DFT results

compound  space group  system  observed  method  remark  result
tungstenite (WS2)  P63/mmc, #194  substitutional Gd on the W site  -  DD-RSH-CAM + a hydrogenic model with r²SCAN's band mass  the carriers may be the host's own; not converged with the cell's size; this method missed its lab check; 4f levels left out  acceptor ionization energy (0/−1) 0.09 eV; trap depth E_c − E_t (0/−1) 1.53 eV
baddeleyite (ZrO2)  -  Ru at an interstitial site  -  r²SCAN with HSE06 band edges  a lower state may be missing; less sure for a partly filled d or f shell; an unsure finite-size correction; the carriers may be the host's own; a charge may not be stable; the host's gap may be too narrow  trap level E_t − E_v (+5/+4) 0.38 eV; trap depth E_c − E_t (+5/+4) 4.83 eV
beta-Si3N4  -  substitutional Nb on the Si site  -  r²SCAN with HSE06 band edges  less sure for a partly filled d or f shell; the host's gap may be too narrow; this method missed its lab check  trap level E_t − E_v (+1/0) 2.74 eV; donor ionization energy (+1/0) 3.03 eV; acceptor ionization energy (0/−1) 4.05 eV; trap depth E_c − E_t (0/−1) 1.72 eV; trap level E_t − E_v (−1/−2) 5.19 eV; trap depth E_c − E_t (−1/−2) 0.57 eV
tellurobismuthite (Bi2Te3)  -  substitutional Cl on the Te site, lattice site of multiplicity 3 and Wyckoff letter a, bonded to 6 Bi, bond lengths averaging 3.27 Å  -  HSE06 + a hydrogenic model with r²SCAN's band mass  spin-orbit coupling matters here, and is left out; this method missed its lab check  trap level E_t − E_v (+1/0) 0.83 eV; donor ionization energy (+1/0) 0.00 eV
Al7BN8  Cm, #8  substitutional Mo on the B site, ordered alloy  -  DD-RSH-CAM  less sure for a partly filled d or f shell; the carriers may be the host's own; a charge may not be stable  trap level E_t − E_v (−1/−3) 5.56 eV; trap depth E_c − E_t (−1/−3) 0.36 eV
tetragonal MgF2  -  substitutional P on the Mg site  -  G₀W₀@r²SCAN + r²SCAN relaxation energies  an unsure finite-size correction; the host's gap may be too narrow; not converged with the cell's size; not checked against measurements  trap level E_t − E_v (+3/+1) 5.35 eV; trap level E_t − E_v (−2/−3) 10.60 eV
4H-SiC  P63mc, #186  substitutional Se on the C site, ground-state structure at each charge state q  -  HSE  its two charges lie on unlike sites or axes; not checked against measurements  trap level E_t − E_v (+2/+1) 2.47 eV; pressure coefficient of the (+2/+1) charge transition level with respect to the valence band edge 5 meV/GPa; pressure dependence of the (+2/+1) level depth below E_C, d(E_C − E_T)/dP -3 meV/GPa
α-quartz SiO2  P3221, #154  substitutional As on the Si site, μ_tot(q = 0) = 1 μB, μ_tot(q = -1) = 0 μB  -  DD-r²SCAN  one charge is never the lowest (negative U)  acceptor ionization energy (0/−1) 6.19 eV; trap depth E_c − E_t (0/−1) 4.39 eV
wurtzite GaN  P63mc  interstitial F, in its lowest form at each charge  -  DD-r²SCAN  not checked against measurements  trap level E_t − E_v (+1/−1) 0.84 eV; pressure coefficient of the (+1/-1) charge transition level with respect to the valence band edge -9 meV/GPa; pressure dependence of the (+1/-1) level depth below E_C, d(E_C − E_T)/dP 47 meV/GPa
wurtzite ZnO  P63mc  Au on Zn's site  ZnO (P63mc): defect level above the valence band 0.45 eV (for Au, acceptor, photoluminescence), defect level above the valence band 450 meV (for Au, acceptor, approximate)  HSE  spin-orbit coupling matters here, and is left out; less sure for a partly filled d or f shell; the host's gap may be too narrow  trap level E_t − E_v (+1/0) 0.61 eV; donor ionization energy (+1/0) 1.93 eV; acceptor ionization energy (0/−1) 1.53 eV; trap depth E_c − E_t (0/−1) 1.01 eV
Si  -  Zn at an interstitial site, ground-state structure at each charge state q  -  HSE  -  trap level E_t − E_v (+1/0) 0.71 eV; pressure coefficient of the (+1/0) charge transition level with respect to the valence band edge -4 meV/GPa; pressure dependence of the (+1/0) level depth below E_C, d(E_C − E_T)/dP -14 meV/GPa
N on O's site in amorphous In-Ga-Zn oxide (In:Ga:Zn = 1:2:1)  -  at an O site originally bonded to Zn at 1.93 Å, Zn at 1.94 Å, Zn at 2.01 Å, Ga at 2.02 Å  -  r²SCAN  a learned potential made the glass; not checked against measurements, and a related check on crystals missed; one site in one model  trap level E_t − E_v (+1/−1) 0.77 eV
monoclinic HfO2  P21/c, #14  substitutional C on the O site, O site in a shell of 3 Hf, mean radius 2.08 Å, charge states +6 and +5 with net moments of 0 μB and 1 μB respectively  -  HISS  it has rearranged away from the named sites; one charge is never the lowest (negative U); an unsure charge correction; this method missed its lab check  trap level E_t − E_v (+6/+5) 3.25 eV; trap depth E_c − E_t (+6/+5) 3.33 eV
InGaZnO4  P2/m, #10  substitutional Ir on the Ga site, ordered cation arrangement, net magnetization 1 μB (q = +1), 2 μB (q = 0)  -  HSE  -  trap level E_t − E_v (+1/0) 2.20 eV; donor ionization energy (+1/0) 0.82 eV
freestanding 2H-phase MoS2 monolayer with one Mo atom replaced by Re under 2% in-plane biaxial compression  -  -  -  dielectric-dependent range-separated hybrid r²SCAN  such values missed their lab check  trap level E_t − E_v (+1/0) 1.93 eV; donor ionization energy (+1/0) 1.08 eV; defect level ε(+1/0) with respect to the vacuum level -4.64 eV; acceptor ionization energy (0/−1) 2.72 eV; trap depth E_c − E_t (0/−1) 0.29 eV; defect level ε(0/-1) with respect to the vacuum level -3.85 eV
C on N's site in free-standing monolayer ZrNCl (β)  -  -  -  r²SCAN+rVV10  such values missed their lab check  trap level E_t − E_v (+2/+1) 0.25 eV; trap depth E_c − E_t (+2/+1) 1.94 eV; defect level ε(+2/+1) with respect to the vacuum level -6.70 eV; trap level E_t − E_v (+1/−1) 0.93 eV; trap depth E_c − E_t (+1/−1) 1.26 eV; defect level ε(+1/-1) with respect to the vacuum level -6.02 eV